First-principles data

r²SCAN + one-dimensional multiphonon theory with HSE06 coupling run on sinoite (Si2N2O), manganese-for-silicon substitution (Mn_Si), total magnetic moment 3 μB for q = 0 and 4 μB for q = -1 (remark: from an extrapolated curve; other routes probably dominate; such values missed their lab check badly, and real capture can be far faster) finished: hole trapping cross-section at room temperature, direct multiphonon mechanism, trap charge -1 before capture = 6.1e-16 cm²
HISS + one-dimensional multiphonon theory with HSE06 coupling run on ordered Hf0.5Zr0.5O2 (Pc), carbon-for-oxygen substitution (C_O), O position, neighbour shell 2 Hf + 2 Zr averaging 2.19 Å, spin moment 0 μB at q = +2, 1 μB at q = +1, metastable at q = +2 (remark: one charge is never the lowest (negative U); other routes probably dominate; depends on where the coupling is taken; such values missed their lab check badly, and real capture can be far faster) finished: direct nonradiative multiphonon electron capture cross section at room temperature, initial charge state +2 = 9.4e-20 cm²
HISS + one-dimensional multiphonon theory with HSE06 coupling run on beta-Ga2O3 (C2/m), calcium-for-gallium substitution (Ca_Ga), Ga site with O coordination number 6 and average bond distance 2.00 Å, supercell moment 1 μB for charge 0, 0 μB for charge -1 (remark: the host also self-traps holes; from an extrapolated curve; near or past the s-wave limit, so it only shows fast capture; such values missed their lab check badly, and real capture can be far faster) finished: hole trapping cross-section at room temperature, direct multiphonon mechanism, trap charge -1 before capture = 1.6e-12 cm²
HISS + one-dimensional multiphonon theory with HSE06 coupling run on monoclinic HfO2 (P21/c), C on O's site next to a vacancy of O, on the O site with 4 Hf neighbours at a mean 2.20 Å and the O site with 3 Hf neighbours at a mean 2.08 Å, net spin 0 μB at charge +2 and 1 μB at charge +1, in a metastable form at charge +2 (remark: one charge is never the lowest (negative U); a lower electronic state was found; the carrier changes its orbital on the way; one vibration describes it poorly; from an extrapolated curve; near or past the s-wave limit, so it only shows fast capture; such values missed their lab check badly, and real capture can be far faster) finished: direct nonradiative multiphonon electron capture cross section at room temperature, initial charge state +2 = 2.1e-13 cm²
HISS + one-dimensional multiphonon theory with HSE06 coupling run on monoclinic ZrO2 (P21/c), Pd on Zr's site, net spin 2 μB at charge +2 and 1 μB at charge +1, in a metastable form at charge +1 (remark: the same atoms are lower as another defect; the host also self-traps holes; such values missed their lab check badly, and real capture can be far faster) finished: hole trapping cross-section at room temperature, direct multiphonon mechanism, trap charge +1 before capture = 2.4e-17 cm²
HSE06 + one-dimensional multiphonon theory run on cubic Y2O3 (Ia-3), Zr on Y's site, on the Y site with 6 O neighbours at a mean 2.28 Å, net spin 0 μB at charge +1 and 1 μB at charge 0, in a metastable form at charge +1 (remark: from an extrapolated curve; near or past the s-wave limit, so it only shows fast capture; such values missed their lab check badly, and real capture can be far faster) finished: direct nonradiative multiphonon electron capture cross section at room temperature, initial charge state +1 = 6.7e-14 cm², direct nonradiative multiphonon electron capture cross section at T = 150 K, initial charge state +1 = 8e-14 cm², direct nonradiative multiphonon electron capture cross section at T = 450 K, initial charge state +1 = 6.2e-14 cm², direct multiphonon rate coefficient for electron capture at room temperature into the defect with initial charge q = +1 = 1.1e-06 cm³/s, Eσ for electron capture near 300 K, initial charge state q = +1 = 0.00 eV
r²SCAN + one-dimensional multiphonon theory with HSE06 coupling run on alpha-Al2O3 (R-3c), lithium-for-aluminum substitution (Li_Al), total magnetic moment 1 μB for q = -1 and 0 μB for q = -2 (remark: less sure for a partly filled level; from an extrapolated curve; near or past the s-wave limit, so it only shows fast capture; such values missed their lab check badly, and real capture can be far faster) finished: hole trapping cross-section at room temperature, direct multiphonon mechanism, trap charge -2 before capture = 3.6e-14 cm²
DD-r²SCAN + one-dimensional multiphonon theory with HSE06 coupling run on wurtzite ZnO (P63mc), defect pair of a silver-for-zinc substitution and a zinc monovacancy (Ag_Zn–V_Zn), total magnetic moment 2 μB for q = +1 and 1 μB for q = 0 (remark: the spin is unsure; the carrier changes its orbital on the way; from an extrapolated curve; near or past the s-wave limit, so it only shows fast capture; such values missed their lab check badly, and real capture can be far faster) finished: hole trapping cross-section at room temperature, direct multiphonon mechanism, trap charge 0 before capture = 3.7e-14 cm²
HISS + one-dimensional multiphonon theory with HSE06 coupling run on cubic diamond (C), defect pair of a single vacancy and hydrogen in an interstitial position (V_C–H_i), total magnetic moment 0 μB for q = +1 and 1 μB for q = 0 (remark: may be a broken-symmetry spin state; from an extrapolated curve; other routes probably dominate; such values missed their lab check badly, and real capture can be far faster) finished: hole trapping cross-section at room temperature, direct multiphonon mechanism, trap charge 0 before capture = 8.9e-16 cm²
HSE06 + one-dimensional multiphonon theory run on ZnGaInO4 (P2/m), defect pair of a lithium-for-zinc substitution and a nitrogen-for-oxygen substitution (Li_Zn–N_O), cations ordered, O site, first shell of 2 Ga + 2 Zn with mean distance 2.03 Å, m_tot = 2 μB at q = +2 and 1 μB at q = +1, metastable (not lowest-energy) state at q = +1 (remark: one charge is never the lowest (negative U); other routes probably dominate; such values missed their lab check badly, and real capture can be far faster) finished: hole trapping cross-section at room temperature, direct multiphonon mechanism, trap charge +1 before capture = 2.8e-19 cm², hole trapping cross-section at 150 K, direct multiphonon mechanism, trap charge +1 before capture = 2.9e-20 cm², hole trapping cross-section at 450 K, direct multiphonon mechanism, trap charge +1 before capture = 7.6e-19 cm², hole capture coefficient Cp at room temperature by direct multiphonon capture, initial charge state +1 = 2.3e-12 cm³/s, local Arrhenius activation energy of the cross-section for capturing a hole at charge +1, near 300 K = 0.07 eV
DD-r²SCAN + one-dimensional multiphonon theory with HSE06 coupling run on alpha-quartz SiO2, defect pair of a nitrogen-for-oxygen substitution and fluorine in an interstitial position (N_O–F_i), total magnetic moment 1 μB for q = +1 and 0 μB for q = 0 (remark: such values missed their lab check badly, and real capture can be far faster) finished: hole trapping cross-section at room temperature, direct multiphonon mechanism, trap charge 0 before capture = 5.4e-20 cm²
HSE06 + one-dimensional multiphonon theory run on MgO (Fm-3m), Li on Mg's site, net spin 1 μB at charge 0 and 0 μB at charge -1 (remark: from an extrapolated curve; near or past the s-wave limit, so it only shows fast capture; such values missed their lab check badly, and real capture can be far faster) finished: hole trapping cross-section at room temperature, direct multiphonon mechanism, trap charge -1 before capture = 9.9e-14 cm², hole trapping cross-section at 150 K, direct multiphonon mechanism, trap charge -1 before capture = 1.8e-13 cm², hole trapping cross-section at 450 K, direct multiphonon mechanism, trap charge -1 before capture = 7.9e-14 cm², hole capture coefficient Cp at room temperature by direct multiphonon capture, initial charge state -1 = 7.7e-07 cm³/s, local Arrhenius activation energy of the cross-section for capturing a hole at charge -1, near 300 K = -0.02 eV
HSE06 + one-dimensional multiphonon theory run on 4H-SiC, defect pair of a boron-for-carbon substitution and a silicon monovacancy (B_C–V_Si), hk pair with h on the Si sublattice and k on the C sublattice, net magnetic moment 0 μB when the charge is +3 and 1 μB when it is +2 (remark: it has rearranged away from the named sites; the spin is unsure; may be a broken-symmetry spin state; one charge is never the lowest (negative U); the repulsion is overstated; such values missed their lab check badly, and real capture can be far faster) finished: hole trapping cross-section at room temperature, direct multiphonon mechanism, trap charge +2 before capture = 2.3e-20 cm², hole trapping cross-section at 150 K, direct multiphonon mechanism, trap charge +2 before capture = 7.7e-22 cm², hole trapping cross-section at 450 K, direct multiphonon mechanism, trap charge +2 before capture = 1.2e-19 cm², hole capture coefficient Cp at room temperature by direct multiphonon capture, initial charge state +2 = 2.1e-13 cm³/s, local Arrhenius activation energy of the cross-section for capturing a hole at charge +2, near 300 K = 0.11 eV
r²SCAN + one-dimensional multiphonon theory with HSE06 coupling run on w-AlN, defect pair of a carbon-for-nitrogen substitution and an aluminum monovacancy (C_N–V_Al), total magnetic moment 1 μB for q = -1 and 0 μB for q = -2 (remark: one charge is never the lowest (negative U); from an extrapolated curve; other routes probably dominate; such values missed their lab check badly, and real capture can be far faster) finished: hole trapping cross-section at room temperature, direct multiphonon mechanism, trap charge -2 before capture = 1.9e-20 cm²
DD-r²SCAN + one-dimensional multiphonon theory with HSE06 coupling run on rutile SnO2 (P42/mnm), Au on Sn's site, net spin 0 μB at charge +1 and 1 μB at charge 0 (remark: other routes probably dominate; such values missed their lab check badly, and real capture can be far faster) finished: hole trapping cross-section at room temperature, direct multiphonon mechanism, trap charge 0 before capture = 2.6e-22 cm²
DD-r²SCAN + one-dimensional multiphonon theory with HSE06 coupling run on β-Si3N4, defect pair of a boron-for-silicon substitution and a carbon-for-nitrogen substitution (B_Si–C_N), N site with Si coordination number 3 and average bond distance 1.73 Å, supercell moment 0 μB for charge 0, 1 μB for charge -1 (remark: from an extrapolated curve; depends on where the coupling is taken; such values missed their lab check badly, and real capture can be far faster) finished: direct nonradiative multiphonon electron capture cross section at room temperature, initial charge state 0 = 7.1e-16 cm²
DD-r²SCAN + one-dimensional multiphonon theory with HSE06 coupling run on bixbyite In2O3, defect pair of a zinc-for-indium substitution and an indium monovacancy (Zn_In–V_In), In sites with 6 O ligands, mean bond length 2.18 Å, and 6 O ligands, mean bond length 2.19 Å, net spin moment 4 μB when the charge is +2 and 3 μB when it is +1 (remark: the same atoms are lower as another defect; the spin is unsure; the host also self-traps holes; other routes probably dominate; the repulsion is overstated; such values missed their lab check badly, and real capture can be far faster) finished: hole trapping cross-section at room temperature, direct multiphonon mechanism, trap charge +1 before capture = 3e-21 cm²
DD-r²SCAN + one-dimensional multiphonon theory with HSE06 coupling run on tetragonal TiSrO3 (I4/mcm), nickel-for-titanium substitution (Ni_Ti), total magnetic moment 1 μB for q = -1 and 2 μB for q = -2 (remark: one charge is never the lowest (negative U); the carrier changes its orbital on the way; depends on the cell's size; may include a distortion of the host itself; from an extrapolated curve; other routes probably dominate; such values missed their lab check badly, and real capture can be far faster) finished: hole trapping cross-section at room temperature, direct multiphonon mechanism, trap charge -2 before capture = 3.2e-15 cm²
r²SCAN + one-dimensional multiphonon theory with HSE06 coupling run on rutile TiO2 (P42/mnm), rhenium-for-titanium substitution (Re_Ti), total magnetic moment 0 μB for q = +3 and 1 μB for q = +2 (remark: depends on the cell's size; the host also self-traps holes; other routes probably dominate; such values missed their lab check badly, and real capture can be far faster) finished: hole trapping cross-section at room temperature, direct multiphonon mechanism, trap charge +2 before capture = 8.4e-19 cm²
r²SCAN + one-dimensional multiphonon theory with HSE06 coupling run on hexagonal La2O3, copper-for-lanthanum substitution (Cu_La), total magnetic moment 2 μB for q = +2 and 1 μB for q = +1 (remark: it has rearranged away from the named sites; the same atoms are lower as another defect; one charge would lose its carrier to a band; the host also self-traps holes; from an extrapolated curve; such values missed their lab check badly, and real capture can be far faster) finished: hole trapping cross-section at room temperature, direct multiphonon mechanism, trap charge +1 before capture = 7.6e-20 cm²
HSE06 + one-dimensional multiphonon theory run on hexagonal GaN, defect pair of an aluminum-for-gallium substitution and a phosphorus-for-nitrogen substitution (Al_Ga–P_N), total magnetic moment 1 μB for q = +1 and 0 μB for q = 0 (remark: the pair isn't bound at some charges; from an extrapolated curve; near or past the s-wave limit, so it only shows fast capture; such values missed their lab check badly, and real capture can be far faster) finished: hole trapping cross-section at room temperature, direct multiphonon mechanism, trap charge 0 before capture = 4.3e-14 cm², hole trapping cross-section at 150 K, direct multiphonon mechanism, trap charge 0 before capture = 6.5e-14 cm², hole trapping cross-section at 450 K, direct multiphonon mechanism, trap charge 0 before capture = 3.3e-14 cm², hole capture coefficient Cp at room temperature by direct multiphonon capture, initial charge state 0 = 4.3e-07 cm³/s, local Arrhenius activation energy of the cross-section for capturing a hole at charge 0, near 300 K = -0.02 eV
DD-r²SCAN + one-dimensional multiphonon theory with HSE06 coupling run on c-Si, defect pair of carbon at a substitutional site and platinum at a substitutional site (C_Si–Pt_Si), total magnetic moment 0 μB for q = 0 and 1 μB for q = -1 (remark: from an extrapolated curve; such values missed their lab check badly, and real capture can be far faster) finished: direct nonradiative multiphonon electron capture cross section at room temperature, initial charge state 0 = 4.9e-16 cm²
r²SCAN + one-dimensional multiphonon theory with HSE06 coupling run on zinc-blende GaAs, defect pair of a silicon-for-arsenic substitution and an arsenic monovacancy (Si_As–V_As), total magnetic moment 0 μB for q = +2 and 1 μB for q = +1 (remark: one charge is never the lowest (negative U); such values missed their lab check badly, and real capture can be far faster) finished: hole trapping cross-section at room temperature, direct multiphonon mechanism, trap charge +1 before capture = 3.2e-17 cm²
HSE06 + one-dimensional multiphonon theory run on rhombohedral AlLaO3 (R-3c), vanadium-for-aluminum substitution, total magnetic moment 1 μB for q = +1 and 2 μB for q = 0 (remark: other routes probably dominate; depends on where the coupling is taken; such values missed their lab check badly, and real capture can be far faster) finished: direct nonradiative multiphonon electron capture cross section at room temperature, initial charge state +1 = 4.1e-21 cm², direct nonradiative multiphonon electron capture cross section at T = 150 K, initial charge state +1 = 8.2e-22 cm², direct nonradiative multiphonon electron capture cross section at T = 450 K, initial charge state +1 = 3.2e-20 cm², direct multiphonon rate coefficient for electron capture at room temperature into the defect with initial charge q = +1 = 6.4e-14 cm³/s, Eσ for electron capture near 300 K, initial charge state q = +1 = 0.11 eV